alpha-quartz SiO2 (space group P3221), Bi on Si's site, in its lowest form at each charge by HSE06 (remark: not checked against measurements) → Ω_rel at q = 0 21.4 Å^3
monoclinic ZrO2 (space group P21/c), Te on O's site, on the O site with 4 Zr neighbours at a mean 2.21 Å, net spin 1 μB at charge +5 and 0 μB at charge +4, in a metastable form at charge +4 by HISS (remark: it has rearranged away from the named sites; one charge is never the lowest (negative U); an unsure charge correction; the host also self-traps holes; such values missed their lab check) → classical (Franck-Condon) emission energy for radiative hole capture at charge +4 0.76 eV, E_abs for hole photoemission to the valence band from q = +5 (vertical) 2.76 eV